When randomly placed Mo atoms on Ti sites in TiSi2 (Fddd) (6.2 per 100 lattice sites, or 19% of the Ti sites, atoms at rest, averaged over directions) is calculated with LDA + Kubo-Greenwood on PBEsol geometries (remark: the extrapolation to zero broadening is over 20% unsure), the residual resistivity is 48.7 μΩ cm and the residual resistivity per defect concentration is 7.9 μΩ cm per % of sites.
We ran rev-vdW-DF2 with HSE06 band edges on Na at an interstitial site (Na(i)) in 2H-molybdenum ditelluride (P63/mmc) (μi = μi(pure element) for every species) (remark: a lower state may be missing; not checked against measurements) and found that its formation energy with Fermi level in mid gap is 0.13 eV and its most stable charge with Fermi level in mid gap is 1 e.
When an ordered monolayer of the alcohol C10H5F17O (R-OH → RO* + H*, R = 1H,1H,2H,2H-perfluorodecyl, H* on a surface anion) on bare monoclinic HfO2(001) substrate (2.53 molecules/nm², 2 per cell) is calculated with optB88-vdW on rev-vdW-DF2 geometries (remark: this kind of calculation missed its lab check; such changes were mostly too negative; the surface may rebuild to a lower form), the change in work function on coating (the step in the vacuum level, with no band bending) is -0.85 eV.
We ran DD-PBE0 on HSE06 geometries on Ti at an interstitial site (Ti(i)) in gallium arsenide (charge +2, spin 1, about C3v symmetry, nucleus: As with 4 Ga at 2.38 to 2.47 Å, 5.05 Å from the atom with the most spin, mean of 3 alike) and found that its quadrupole coupling eQVzz/h of ⁷⁵As is 51.4 MHz and its net spin on the atom (in its Voronoi cell) is -0.001 electrons.
We ran r²SCAN+rVV10 on a gain peak (mostly the O-H stretch of hydrogen-bonded OH bonded to Si) in the infrared difference spectrum (after less before, reacting groups only, field normal to the surface, 20 cm-1 line width) of the step O-H* + HfCl4 → O-HfCl3* + HCl on (101) surface of α-cristobalite SiO2 with 4.9 Q³ silanols/nm² (A_cell = 1.6 nm²) (remark: not checked against measurements; the product may have lower forms) and found that its infrared intensity gained (per cell, as that of one line of the same height) is 110 km/mol.
When an O atom (bonded to 1 Ga and 2 Zn; 3.17 Å from the defect) at an O vacancy (charge +2; the missing O was bonded to 4 Zn; nearest metals Zn at 1.8 Å, Zn at 2.1 Å, Zn at 2.4 Å, Zn at 2.5 Å and Ga at 3.0 Å) in amorphous ternary oxide containing gallium and zinc in a mole ratio of 1 to 1 is calculated with LAK on r²SCAN geometries (remark: such values missed their lab check; a learned potential made the glass), the quadrupole coupling C_Q of ¹⁷O is 4.37 MHz.
When one H2 molecule in LaAlO3 (amorphous) is calculated with rev-vdW-DF2 on r²SCAN+rVV10 geometries (remark: not checked against measurements; a learned potential made the glass; in some cells a lower site may be missing, or a structure isn't fully relaxed), the solution energy at the lowest site (from the free gas, negative if bound, median over 5 cells) is 0.03 eV.
When an O vacancy near the interface of nitrided SiO2 on Si0.75Ge0.25(110) strained to Si (a-SiO2 side, 0.6 Å from interface 1, site with 2 Si nearest neighbors) is calculated with hybrid DFT (HSE06) (remark: one site in one model; shallow levels aren't counted), the stable charge across the gap of Si0.75Ge0.25 is 0.00 e.
We ran G0W0@ωB97X-D3(BJ)//ωB97X-D3(BJ) on gaseous MoCl3(PMe3)2 (name: trichlorobis(trimethylphosphine)molybdenum) (remark: not checked against measurements) and found that its binding energy of occupied level 1 (counted from the highest, with levels of like energy grouped) is 7.0 eV, its binding energy of occupied level 2 (counted from the highest, with levels of like energy grouped) is 7.5 eV, its binding energy of occupied level 3 (counted from the highest, with levels of like energy grouped) is 8.0 eV, its binding energy of occupied level 4 (counted from the highest, with levels of like energy grouped) is 9.3 eV, its binding energy of occupied level 5 (counted from the highest, with levels of like energy grouped) is 9.4 eV and its binding energy of occupied level 6 (counted from the highest, with levels of like energy grouped) is 9.6 eV.
When a W atom (bonded to 5 Se at 2.49 to 2.53 Å and 2 W at 3.08 Å; 2.5 Å from the defect's centre; 3.2 Å into the monolayer WSe2 from the other interface) at a Se vacancy (charge 0; 1.6 Å into the monolayer WSe2 from the interface) in a stack of a-HfO2 on monolayer WSe2 is calculated with HSE06 ΔSCF on HSE06+D3(BJ) geometries (remark: atoms' shifts narrowly missed their lab check; one small model of the interface), the core-level W 4f binding-energy shift (relative to the same atom without the defect) is 0.04 eV.
We ran DFT (r2SCAN) on substitutional C on the S site (C(S)) in sphalerite (zinc sulphide) (remark: the spin is unsure; this charge state isn't settled) and found that its local moment on the C atom (charge +3, in its PAW sphere) is 0.41 μB, its local moment on the C atom (charge +2, in its PAW sphere) is 0.65 μB, its local moment on the C atom (charge 0, in its PAW sphere) is 0.62 μB and its local moment on the C atom (charge -1, in its PAW sphere) is 0.31 μB.
We ran PBEsol on rescaled r²SCAN geometries on P trapped at a vacancy of Ru in Ru2Al3 (I4/mmm) (P next to 4 Ru and 5 Al, one Al atom moved from its own site to a site of Ru, including the vacancy's formation, P taken from P2 gas, removed Ru referred to the pure element) (remark: not checked against measurements) and found that its solution energy (without zero-point energy) is -0.72 eV and its solution energy (with zero-point energy from r2SCAN) is -0.69 eV.
When the reaction Ru(MeCp)2* → Ru(cyclo[C(CH2)CHCHCHCH])(MeCp)* + H* on Ru(0001) precovered with 7.5 O per nm² (lateral cell area: 1.59 nm²) is calculated with rev-vdW-DF2 (remark: this method missed its lab check on clean surfaces' barriers; the barrier may be too high, as the path starts above the reactants' lowest state), the activation barrier from the adsorbed reactant is 0.85 eV and the energy of the transition state less that on the clean surface, both relative to the gas is 0.33 eV.
We ran hybrid DFT (HSE06) on near-interfacial oxygen vacancy in the SiO2/Si(110) system (a-SiO2 side, 3.4 Å from interface 2, site with 2 Si nearest neighbors) (remark: one site in one model; one charge is only metastable; the carrier is trapped on other atoms nearby; its rebonding leaves an atom further out short of a bond; this method missed its lab check) and found that its transition level above valence band of Si (+1/0) is -0.81 eV, its transition level below conduction band of Si (+1/0) is 1.93 eV, its transition level above valence band of amorphous SiO2 (+1/0) is 2.79 eV and its transition level below conduction band of amorphous SiO2 (+1/0) is 4.68 eV.
We ran r²SCAN with semicore states on an O atom (bonded to 3 Ga at 1.83 to 1.95 Å) (the highest in coupling of 3 such) in amorphous ternary oxide containing gallium and zinc in a mole ratio of 5 to 1 (undefected host, quenched structure no. 4) (remark: such values missed their lab check; a learned potential made the glass) and found that its quadrupole coupling C_Q of ¹⁷O is 5.43 MHz.
When gaseous SiEtF3 (name: ethyltrifluorosilane) is calculated with binary-encounter-Bethe (BEB) theory on G0W0 levels//ωB97X-D3(BJ) (remark: not checked against measurements), the electron-impact ionization rate coefficient (Maxwellian electrons, kT = 2 eV) is 5.8e-17 m³/s, the electron-impact ionization rate coefficient (Maxwellian electrons, kT = 3 eV) is 7.9e-16 m³/s, the electron-impact ionization rate coefficient (Maxwellian electrons, kT = 5 eV) is 7.7e-15 m³/s and the electron-impact ionization rate coefficient (Maxwellian electrons, kT = 10 eV) is 5.5e-14 m³/s.
We ran DFT (r2SCAN) on a complex of substitutional Ca on the Al site and substitutional Ti on the Al site (Ca(Al)–Ti(Al)) in aluminum nitride (charge 0, atom: Ca with 4 N at 2.19 to 2.23 Å, part of the defect) and found that its Bader charge of Ca (ground state) is 1.40 e.
When heavily Mn-doped 4H-SiC (P6_3mc) with 2.78% substitution on the Si sublattice (1.3×10²¹ cm⁻³) (periodically repeated neutral dopants, k site coordinated by 4 C, r2SCAN lattice constants of the pristine host, site symmetry 3m, no SOC) is calculated with TASK on r²SCAN geometries (remark: not checked against measurements; another form is close in energy, and other methods may prefer it), the mean energy of the minority-spin Mn d level in the conduction band (above the valence band edge) is 3.49 eV, the bottom of the minority-spin Mn d level in the conduction band (above the valence band edge) is 2.90 eV, the top of the minority-spin Mn d level in the conduction band (above the valence band edge) is 4.93 eV, the filling of the minority-spin Mn d level in the conduction band is 0.0 % and the share on Mn of the minority-spin Mn d level in the conduction band is 67 %.
When an In atom (bonded to 6 O; 3.67 Å from the defect) at an O vacancy (charge +2; the missing O was bonded to 4 In; nearest metals In at 2.0 Å, In at 2.2 Å, In at 2.3 Å, In at 2.3 Å and Ga at 3.4 Å) in amorphous indium gallium zinc oxide with an atomic ratio of In:Ga:Zn = 10:1:1 is calculated with LAK on r²SCAN geometries (remark: such values missed their lab check, which had only other elements; a learned potential made the glass), the quadrupole coupling C_Q of ¹¹⁵In is 149 MHz.
When cleavage through a sheet of Si on Ta sites in the (10-10) plane of TaN (P-6m2) (WC-type structure, 2.95 Si per nm² or 1 per 4 primitive cells of the plane, neutral cell, cut between atomic planes 1.70 Å apart, with N outermost on one side and Ta on the other) is calculated with PBEsol on rescaled r²SCAN geometries (remark: not checked against measurements; may be of another magnetic state; the clean faces are a reconstruction, which may need heat to form), the change in the relaxed work of separation per Si atom (its segregation energy from the crystal to the new surface, negative if it embrittles) is -0.84 eV, the relative change in the relaxed work of separation (from the pure crystal's) is -9.5 % and the relaxed work of separation (both faces together) is 3.80 J/m².
We ran r²SCAN ΔSCF on an O atom (neighbours In at 2.06 Å (which has 5 O), In at 2.09 Å (4 O), In at 2.10 Å (5 O); 2.63 Å from the defect) at interstitial H (charge -1; as H on metal; nearest metals Zn at 1.8 Å, In at 2.0 Å, In at 3.3 Å, In at 3.3 Å and In at 3.4 Å) in amorphous ternary oxide containing indium and zinc in a mole ratio of 5 to 1 (remark: not checked against measurements; a learned potential made the glass; usually not the lowest form at this charge; without the cell's charged background, about 0.2 eV higher per unit of positive charge) and found that its core-level O 1s binding-energy shift (relative to its element's mean in the defect-free film) is -0.08 eV.
When a Ga atom (bonded to 4 O; 3.03 Å from the defect) at an O vacancy holding one H (charge +1; as H on metal; the missing O was bonded to 1 In and 2 Ga; nearest metals Ga at 2.0 Å, In at 2.1 Å, Ga at 2.2 Å, Ga at 3.1 Å and In at 3.6 Å) in amorphous In-Ga-Zn oxide (In:Ga:Zn = 1:4:1) is calculated with LAK on r²SCAN geometries (remark: such values missed their lab check; a learned potential made the glass; the sign means little, as η is near 1), the quadrupole coupling C_Q of ⁷¹Ga is -13.8 MHz.
When CH3CH2OH(ads) → CH3CH2O(ads) + H(ads) on Mo(110) at a CH2CHCH2 precoverage of 2.7 nm⁻² (lateral cell area: 1.12 nm²) is calculated with harmonic transition-state theory on RPBE//rev-vdW-DF2 (remark: the reactant is unbound in this method, so this means little), the log10 of the forward rate constant in s⁻¹ (200 °C) is 11.2, the log10 of the forward rate constant in s⁻¹ (300 °C) is 11.5 and the log10 of the forward rate constant in s⁻¹ (400 °C) is 11.8.
We ran r²SCAN+rVV10//rev-vdW-DF2 on the reaction AlH3(N(CH3)3)* → AlH3* + N(CH3)3* on Al-terminated Al3Ta(110) precovered with 5.7 I per nm² (lateral cell area: 1.4 nm²) (remark: the same calculation in rev-vdW-DF2 missed its lab check on clean surfaces' barriers; the layer rearranges into a higher form than its reference, and a lower one may exist; an adsorbed state may be short-lived; the surface itself rearranges; only an estimate, as no saddle converged) and found that its activation barrier from the adsorbed reactant is 1.30 eV.
When the ligand transfer F* + SiHCl(CH3)2 → Cl* + SiHF(CH3)2, which hands Cl to a top Ga atom (originally bonded to 5 F) on fivefold site of GaF3(01-12) (A = 2.01 nm² per surface cell) is calculated with HSE06-D3(BJ)//r²SCAN+rVV10 (remark: not checked against measurements; the ligand ends on another atom), the reaction energy (from the most strongly bound state found to the separated products) is 1.30 eV.
When the removal of one surface atom as Ag(g) on silver (111) surface, bare before adsorption, with 1.2 × 10¹⁴ S atoms/cm² adsorbed (A = 0.86 nm² per surface cell) is calculated with r²SCAN+rVV10 (remark: not checked against measurements; an upper bound), the removal energy (at the easiest site found, with any ligands taken from the surface) is 3.46 eV.
We ran HSE06-D3(BJ)//r²SCAN+rVV10 on the etch reaction NiF2(s) + TMEDA(g) → NiF2(TMEDA)(g) (TMEDA = tetramethylethylenediamine) of bulk crystalline NiF2 (P42/mnm) (remark: only r2SCAN+rVV10 has a lab check's verdict; another spin state is close in energy) and found that its overall reaction energy per atom removed is 1.08 eV.
When an Al atom (bonded to 3 O at 1.86 to 1.90 Å and 1 Zr at 3.03 Å; 1.7 Å from the defect's centre; 1.7 Å into the amorphous Al2O3 from the interface) at an O vacancy (charge -1; spin moment 1 μB; 0.1 Å into the amorphous Al2O3 from the interface) in a stack of amorphous ZrO2 on amorphous Al2O3 is calculated with HSE06 ΔSCF (remark: atoms' shifts narrowly missed their lab check; one small model of the interface; the mean of any spin-split line; the frozen core made Al's shifts 12% off in test molecules), the core-level Al 2p binding-energy shift (relative to the mean line inside the amorphous Al2O3 without the defect) is -1.47 eV.
We ran r²SCAN molecular dynamics on the recoil ejection of Ga from the surface of rearranged form of bare β-Ga2O3(010) (kick 50° from the outward normal at a random open azimuth to the Ga atom, which has 4 Ga-O bonds to the surface and lies 0.29 Å below the highest atom, 1.37 nm² cell at 0 K, one trajectory after a recoil of 20.55 eV) and found that its force pulling the Ga back (at 97.96 fs) is 0.92 eV/Å, its force pulling the Ga back (at 117.53 fs) is 0.75 eV/Å and its force pulling the Ga back (at 139.33 fs) is 0.45 eV/Å.
We ran PBEsol on r²SCAN geometries on W diffusion via vacancies in iridium monosilicide (Pnma) (Ir-site species + V_Ir pair, cell setting with b < a < c) (remark: not checked against measurements) and found that its solute-vacancy binding energy (positive if they attract) is 0.14 eV.
When AlCl3 on Al-terminated Al3Ti(110) with 17.1 preadsorbed Al atoms per nm² (lateral cell area: 1.4 nm²) is calculated with optB88-vdW//rev-vdW-DF2 (remark: the same calculation in rev-vdW-DF2 missed its lab check on clean surfaces; the surface itself rearranges), the adsorption energy (negative if bound) is -1.35 eV and the change in adsorption energy from the clean surface (positive if weaker) is 0.70 eV.
We ran HSE06 on r²SCAN geometries on an O atom (bonded to 1 In and 2 Ga; 3.02 Å from the defect) at an O vacancy holding one H (charge -1; as H on metal; the missing O was bonded to 2 Ga and 1 Zn; nearest metals Ga at 1.4 Å, Ga at 2.1 Å, Zn at 2.6 Å, Ga at 2.9 Å and Ga at 3.1 Å) in amorphous In-Ga-Zn oxide (In:Ga:Zn = 1:2:1) (remark: such values missed their lab check; a learned potential made the glass; it may ionize in a larger cell; metals trap two of the electrons, and in HSE06 such forms are almost never as stable as charge +1) and found that its quadrupole coupling C_Q of ¹⁷O is 4.12 MHz.